{"formula": "As3Se4", "sg": "R-3m", "case": "(10-17) surface", "xc": "r2SCAN+D4", "specific surface energy [J m⁻²]": 0.18}
{"formula": "TiGeO4", "sg": "Cmmm, No. 65", "xc": "DFT-r2SCAN", "atomic volume [Å³/atom]": 9.9}